Simulation summary

| Crystal | Method | Remark | Migration barrier of the Cl interstitial or interstitialcy (along [1-10]) [eV] |
|---|---|---|---|
| Cl grain boundary diffusion along the Σ9 (221)[1-10] symmetric tilt boundary in fcc Cu | RPBE | the same calculation in r2SCAN missed its lab check; may depend on the cell's width | 0.34 |